Q: What does evGW0@PBEsol give for silicon tetrafluoride in C2/c (at the lattice parameters of GeF4)?
A: The calculated bandgap energy is 13.60 eV.

Q: What does TM give for Sn3Zn2CdSe3Te3 in P31m (remark: doubtful: it includes the strain energy of another functional's geometry)?
A: The E_f is -0.35 eV atom⁻¹.